DFT results

r2SCAN ΔSCF gives a Ga atom (neighbours O at 1.83, 1.84, 1.85 and 1.87 Å; nearest metal Zn at 3.01 Å; 2.47 Å from the defect) at interstitial H (charge +1; as a hydroxyl; nearest metals Ga at 2.5 Å, In at 2.7 Å, Zn at 3.0 Å, In at 3.2 Å and Ga at 3.6 Å) in amorphous InGaZnO$_4$ quenched at 270 K/ps (remark: not checked against measurements; a learned potential made the glass; without the cell's charged background, about 0.2 eV higher per unit of positive charge) a core-level Ga 2p binding-energy shift (relative to its element's mean in the defect-free film) of 0.28 eV.